Simulation summary

Task: estimate the r2SCAN+SOC result for the neutral tungsten vacancy (VW) in rhombohedral zirconium tungsten titanium carbide Zr2WTi2C5 (space group R3m) (40-atom supercell).
Answer: electronic density of states near the Fermi level (within about 0.4 eV) 0.222 states/eV per atom

Task: estimate the TM result for a neutral Ru-on-Ni antisite in RuNi4Al5 (space group P4/m) (30-atom cell).
Answer: electronic density of states near the Fermi level (within about 0.4 eV) 0.443 states/eV per atom